Compound, Space group, Case, Method, Remark, Result
Mo9Pt2Ag, P2/m, "neutral Pt vacancy defect, periodic cell with 24 atoms", HSE06, -, density of states within about 0.4 eV of the Fermi level 0.633 states/eV per atom
ZrIr2Pd, P4/mmm, "Hf substituting for Zr, 1 in 8", r2SCAN, -, density of states within about 0.4 eV of the Fermi level 0.659 states/eV per atom
WRhAl2, Cmmm, -, revTPSS, -, density of states within about 0.4 eV of the Fermi level 0.538 states/eV per atom
C15 TiCo2, Fd-3m, "Re dopant on a Ti site, with 25% rhenium", PBEsol, -, density of states within about 0.4 eV of the Fermi level 1.482 states/eV per atom; spin polarisation near the Fermi level -15.33 %; net spin moment of the cell 4.138 μB; largest spin moment on one atom 0.575 μB
Hf2Ge, I4/mcm, "Ti dopant on a Hf site, on 1 of 16 sublattice sites", rev-vdW-DF2, -, density of states within about 0.4 eV of the Fermi level 0.432 states/eV per atom
Zr5Sb3Se, P6_3/mcm, "neutral Zr vacancy defect (5-fold site), periodic cell with 36 atoms", OFR2, -, density of states within about 0.4 eV of the Fermi level 0.602 states/eV per atom
Y2AgGe2, P4/mbm, -, PBEsol, -, density of states within about 0.4 eV of the Fermi level 0.454 states/eV per atom
Y2Rh3Au, R-3m, "In dopant on an Au site, on 1 of 4 sublattice sites", HSE06, -, density of states within about 0.4 eV of the Fermi level 0.584 states/eV per atom
Mg2Y4MnCrB2, I4/mmm, -, r2SCAN, "doubtful: the average over energy may be far from the value at the Fermi level itself, and can even change the other way", density of states within about 0.4 eV of the Fermi level 0.578 states/eV per atom
Ir3NiSi2, P-4m2, -, LDA, -, density of states within about 0.4 eV of the Fermi level 0.644 states/eV per atom
Ti10Ge3Si3, P-62m, "Ni dopant on a Si site, on 1 of 6 sublattice sites", HSE06, -, density of states within about 0.4 eV of the Fermi level 0.459 states/eV per atom
Zr2MoGe6, C222, "neutral Mo antisite on the Zr site, periodic cell with 36 atoms", TM, -, density of states within about 0.4 eV of the Fermi level 0.350 states/eV per atom
MgTiCu4, F-43m, "neutral Cu vacancy defect, periodic cell with 24 atoms", MS2, -, density of states within about 0.4 eV of the Fermi level 0.677 states/eV per atom
HfVS2Se2, Cm, "neutral Hf self-interstitial, periodic cell with 36 atoms", rVV10, -, density of states within about 0.4 eV of the Fermi level 0.466 states/eV per atom; spin polarisation near the Fermi level 76.99 %; net spin moment of the cell 9.998 μB; largest spin moment on one atom 1.616 μB
Nb8Pd, I4/mmm, -, N12, -, density of states within about 0.4 eV of the Fermi level 0.973 states/eV per atom
Mn4AlC2As, P-6m2, "P dopant on an As site, on 1 of 4 sublattice sites", HSE06, -, density of states within about 0.4 eV of the Fermi level 0.336 states/eV per atom; spin polarisation near the Fermi level -4.02 %; net spin moment of the cell 47.57 μB; largest spin moment on one atom 3.324 μB